compound & symmetry & system & method & remark & result \\
\hline
Se1 Te2 Zn3(10-10) slab & P63mc & 3.6 Å film & DFT-HSE06 & - & mean distance to the nearest neighbour 2.493 Å; distance between the film's outermost nuclei 2.100 Å; shortest distance between two atoms 2.385 Å \\
Au4 Ga3 Ge1 Sr2 & C222 & Zn_Ga (4-fold site), 1 in 9 & vdW-DF2 & doubtful: it relaxed to a cell whose proportions differ from the given one's by over 8% & substitution energy -0.08 eV \\
Cd1 Pb2 S3(001) slab & Immm & 6.1 Å film & DFT-r2SCAN & - & electron affinity 4.33 eV \\
O5 P1 Ta1 & P4/nmm & V_Ta^{×}, 28-atom cell & r²SCAN+rVV10 & - & net spin moment of the cell 5 μB \\
Pt1 Ti1 & - & film, in (110) orientation,, about 8 Å thick & DFT-r2SCAN & - & work function 4.29 eV \\
Hf6Zr2C4N & C2/m & - & DFT-HSE06 & - & energy of mixing from Hf8C4N and Zr8C4N in the R-3m structure -1.577 meV/atom \\
NbNi2Al5 & I4/mmm & (100) surface, 9.8 Å film & DFT-r2SCAN & - & mean distance to the nearest neighbour 2.472 Å; distance between the film's outermost nuclei 8.096 Å; shortest distance between two atoms 2.325 Å \\
Au3 Cu2 Zn3 & P-62m & - & DFT-r2SCAN & - & volume 15.3 Å³/atom \\
Ga2 Os1 & Fddd & - & DFT-r2SCAN & - & theoretical band gap 0.91 eV \\
Pd3 Pt4 Sb1 & I4/mmm & - & DFT-r2SCAN & - & lattice constant a 4.014 Å; lattice constant c 15.60 Å; density 16.15 g/cm³; mean distance to the nearest neighbour 2.784 Å; shortest distance between two atoms 2.777 Å \\
SrScPd2Al & I-4m2 & (100) surface, 6.4 Å film & DFT-r2SCAN & - & work function 3.51 eV \\
Co1 Rh1 Ti4(110) slab & P4/mmm & 8.5 Å film & r²SCAN+rVV10 & - & density of states within about 0.2 eV of the Fermi level 0.853 states/eV per atom; spin polarisation near the Fermi level 5.10 %; largest spin moment on one atom 1.360 μB \\
F6 Mn1 Na1 Rb2(100) slab & I4/mmm & 11.7 Å film & r²SCAN+rVV10 & - & net magnetic moment 0.40 μB/atom \\
NiSn & P63/mmc & (11-20) surface, 13.7 Å film & DFT-r2SCAN & - & mean distance to the nearest neighbour 2.546 Å; distance between the film's outermost nuclei 11.77 Å; shortest distance between two atoms 2.521 Å \\
La1 O9 Sc3 Y2 & Cm & - & WC & doubtful: it includes the strain energy of another functional's geometry & formation energy -3.52 eV/atom \\
Mo2VO6 & P42/mnm & - & DFT-PBEsol & doubtful & shear modulus (Hill average) 127.3 GPa; Young's modulus (Hill average) 330.5 GPa; elastic constant C11 382.2 GPa; elastic constant C12 279.7 GPa; elastic constant C13 184.7 GPa; elastic constant C33 400.5 GPa \\